When AgCu2Sb2Sr(10-10) surface (P-3m1) (11.4 Å thin film) is calculated with HISS, the E_vac − E_F is 4.76 eV.
We ran r²SCAN on V_Al^{×} in AlNbNiRu (I-4m2) (32-atom supercell) and found that its mean radial shift ⟨Δr⟩ of the defect's first neighbours (negative if inward) is -0.050 Å and its greatest distance moved by any host atom is 0.220 Å.
We ran MS0 on AsYZr(100) surface (P4/nmm) (10.2 Å thin film) (remark: doubtful: it includes the strain energy of another functional's geometry) and found that its surface formation energy is 1.41 J m-2.
We ran N12-SX on an atomically thin sheet of CaPS3 and found that its E_vac − E_CBM is 3.64 eV.
We ran PBEsol on PS2Y3(11-20) surface (P-3m1) (3.9 Å thin film) and found that its E_vac − E_F is 2.82 eV.
We ran r2SCAN+D3(BJ) on Sb_Ag in AgCNO (P21/m) (on 1 of 8 sublattice sites) and found that its energy of substitution is 1.43 eV.
We ran PBEsol on a neutral Pt vacancy in PtGe2 (P-1) (36-atom cell) and found that its density of states N(E) averaged over approximately E_F ± 0.4 eV is 0.413 states/eV per atom.
We ran r2SCAN+rVV10 on Co4CuTi5(101) surface (P4/mmm) (11.5 Å thin film) (remark: doubtful) and found that its E_vac − E_F is 4.01 eV.
We ran HSE06 on Al6InN8Sc (C2/m) and found that its calculated largest energy gap near the Fermi level is 3.212 eV and its calculated electronic gap between occupied and empty levels is 3.212 eV.
When Nb substituting for Ta in TaNi6Zn (P4/mmm) (1 in 4) is calculated with MACE-MPA-0 (machine-learned potential), the energy of substitution is 0.33 eV.
When AgPt5 (Cmmm) is calculated with vdW-DF-C09, the density of states N(E) averaged over approximately E_F ± 0.2 eV is 1.150 states/eV per atom.
When Mn_Te^{×} (7-fold site) in K6MnTe4 (P63mc) (vs. pure elements, 44 atoms/cell) is calculated with PBEsol, the formation energy is 6.31 eV.
When the (100) surface of FeCoPt (I4mm) (4.0 Å film) is calculated with MS0, the E_vac − E_F is 4.55 eV.
When Li_Cu (site 6 of 7) in Cu7Pt5 (P3m1) (doped with 14.3% lithium) is calculated with PBEsol, the density of states N(E) averaged over approximately E_F ± 0.4 eV is 0.490 states/eV per atom.
We ran r²SCAN on MgNi5P2(010) surface (Immm) (9.6 Å thin film) and found that its avg. NN distance r_NN is 2.230 Å, its film thickness measured between the outermost atomic centers is 8.465 Å and its closest atom–atom distance is 2.093 Å.
When CoCrNi2S4 (P-42m) is calculated with OFR2, the density of states N(E) averaged over approximately E_F ± 0.4 eV is 0.602 states/eV per atom, the near-E_F spin polarization is -15.05 % and the highest spin magnetic moment among all atomic sites is 1.502 μ_B.
We ran r²SCAN on AuCu3(100) surface (I4/mmm) (5.6 Å thin film) (remark: doubtful) and found that its density of states N(E) averaged over approximately E_F ± 0.2 eV is 0.291 states/eV per atom.
When BiLaY(100) surface (I4/mmm) (8.9 Å thin film) is calculated with r²SCAN, the density of states N(E) averaged over approximately E_F ± 0.2 eV is 1.191 states/eV per atom.
We ran HSE06+D3(BJ) on an atomically thin sheet of Pt5Se7Te3 (Cm) (thickness 1 layer) (remark: doubtful: this k-mesh is coarse for a metal) and found that its IP is 5.85 eV.
When Al4Co2NbRu3(110) surface (P4mm) (4.2 Å thin film) is calculated with HSE06 (remark: doubtful), the E_vac − E_F is 4.59 eV.
We ran r²SCAN on CdPo(110) surface (F-43m) (11.8 Å thin film) and found that its surface formation energy is 0.21 J m-2.
When Rh_Zn in chalcopyrite As2SnZn (I-42d) (on 1 of 8 sublattice sites) is calculated with PBEsol (remark: doubtful), the energy of substitution is 0.79 eV.
We ran EV93 on CoPtW2(100) surface (I4/mmm) (7.5 Å thin film) and found that its calculated VBM–CBM gap is 0.00 eV.
We ran r2SCAN+rVV10 on Al2Ge2O7 (P21/m) and found that its calculated largest energy gap near the Fermi level is 3.781 eV and its calculated electronic gap between occupied and empty levels is 3.781 eV.
When V_Sn^{×} (4-fold site) in AuSn3Sr2Zn4 (P-4m2) (30-atom supercell) is calculated with r²SCAN, the density of states N(E) averaged over approximately E_F ± 0.4 eV is 0.357 states/eV per atom.
When a neutral Ba vacancy (14-fold site) in Ba3In5 (P63/mmc) (32-atom cell, Ba-rich) is calculated with r2SCAN+SOC, the formation energy is 2.19 eV.
When Fe3Ir (Fm-3m) is calculated with r²SCAN, the a is 5.883 Å, the ρ is 11.74 g cm⁻³, the avg. NN distance r_NN is 2.547 Å and the average bond length from Fe to its 8 closest atoms is 2.547 Å.
We ran r2SCAN+D3(BJ) on CPSc3(110) surface (Cmcm) (13.3 Å thin film) and found that its surface formation energy is 2.05 J m-2.
When BiIrSc(110) surface (F-43m) (6.8 Å thin film) is calculated with PET-OMAD-S (machine-learned potential), the surface formation energy is 1.12 J m-2.
We ran BLYP on HfPdCu (I4mm) (remark: doubtful: it includes the strain energy of another functional's geometry) and found that its E_form is -0.53 eV atom⁻¹.
We ran r²SCAN on AuInYb(10-10) surface (P-62m) (20.2 Å thin film) (remark: doubtful) and found that its density of states N(E) averaged over approximately E_F ± 0.2 eV is 1.766 states/eV per atom.
We ran SevenNet-l3i5+D3(BJ) (machine-learned potential) on InSbSeTe2 (R-3m) and found that its elastic stiffness coefficient c44 is 17.96 GPa and its Poisson's ratio ν_H in the Hill approximation is 0.349.